[r2SCAN] Sm6Ge2RuS14 [P3]: bulk modulus K = 65 GPa
[r2SCAN] Ru3IrTe8 [R-3, No. 148]: bulk modulus K = 121 GPa